A neutral Ni-on-Ag antisite defect in Ni₂AgAl₃ (space group P3m1) (24-atom simulation cell) was studied in DFT-LDA, where its electronic density of states near the Fermi level (within about 0.4 eV) equals 0.531 states/eV per atom.
Nb substituting for Ti (next to 10 Au) in Ti3Au5 (space group P4/mmm) (8.33% Nb) was studied in r2SCAN meta-GGA, where its electronic density of states near the Fermi level (within about 0.4 eV) equals 0.618 states/eV per atom, its spin polarization near the Fermi level equals 27.43 %, its net magnetic moment of the simulation cell (spin only) equals 9.421 μ_B and its highest spin magnetic moment among all atomic sites equals 0.755 μ_B.
Within r2SCAN meta-GGA, C substituting for O in La₂ZnO₂ (space group I4/mmm) (site fraction 1/10) is found to have an electronic density of states near the Fermi level (within about 0.4 eV) of 0.332 states/eV per atom.
A neutral Al-on-Y antisite defect in B2 YAl (32-atom simulation cell) was studied in DFT (PBEsol), where its electronic density of states near the Fermi level (within about 0.4 eV) equals 0.446 states/eV per atom.
Within vdW-DF, P substituting for N (next to 6 V) in Ti₂V₂CN₃ (space group R3̄m) (site fraction 1/12) is found to have an electronic density of states near the Fermi level (within about 0.4 eV) of 0.428 states/eV per atom, a spin polarization near the Fermi level of 9.41 %, a net magnetic moment of the simulation cell (spin only) of 2.51 μ_B and a highest spin magnetic moment among all atomic sites of 1.155 μ_B.
Be substituting for Sn in Cu₃Sn (space group P6₃/mmc) (site fraction 1/6) was studied in HSE12s, where its electronic density of states near the Fermi level (within about 0.4 eV) equals 0.226 states/eV per atom.
Within MS0, a neutral Te vacancy in TaPd6Te (space group P4/mmm) (32-atom cell) is found to have an electronic density of states near the Fermi level (within about 0.4 eV) of 0.496 states/eV per atom.
Within HSE06 hybrid DFT, Hf substituting for Nb in NbRuCu (space group I4mm) (1 in 9) is found to have an electronic density of states near the Fermi level (within about 0.4 eV) of 0.169 states/eV per atom.
Within r2SCAN meta-GGA, Sb substituting for Ge in Pt₃Ge₂Si₂ (space group P1̄) (site fraction 1/10) is found to have an electronic density of states near the Fermi level (within about 0.4 eV) of 0.281 states/eV per atom.
As substituting for Si in Mn₂FeSi (space group I4/mmm) (site fraction 1/8) was studied in r2SCAN meta-GGA (remark: doubtful), where its electronic density of states near the Fermi level (within about 0.4 eV) equals 0.618 states/eV per atom, its spin polarization near the Fermi level equals 67.98 %, its net magnetic moment of the simulation cell (spin only) equals 17.86 μ_B and its highest spin magnetic moment among all atomic sites equals 2.935 μ_B.
Zr substituting for Ti in ScTi2Al4 (space group I4/mmm) (1 in 8) was studied in DFT (PBEsol), where its electronic density of states near the Fermi level (within about 0.4 eV) equals 0.899 states/eV per atom.
Nb3B2 (space group P4/mbm) was studied in HSEsol, where its electronic density of states near the Fermi level (within about 0.4 eV) equals 0.238 states/eV per atom.
Te substituting for Se in Pt3Bi2Se2 (space group I213) (1 in 8) was studied in HISS, where its electronic density of states near the Fermi level (within about 0.4 eV) equals 0.188 states/eV per atom.
Within DFT (PBEsol), S substituting for N in Co3N (space group P6322) (1 in 6) is found to have an electronic density of states near the Fermi level (within about 0.4 eV) of 1.236 states/eV per atom, a spin polarization near the Fermi level of -42.96 %, a net magnetic moment of the simulation cell (spin only) of 14.38 μ_B and a highest spin magnetic moment among all atomic sites of 0.915 μ_B.
Within r2SCAN+D3(BJ)-ATM+SOC, Ta₅W₃ (space group Im3̄m) is found to have an electronic density of states near the Fermi level (within about 0.4 eV) of 0.914 states/eV per atom.
Ca substituting for Ba in BaLaTe₂ (space group R3m) (site fraction 1/7) was studied in DFT (PBEsol), where its electronic density of states near the Fermi level (within about 0.4 eV) equals 0.553 states/eV per atom.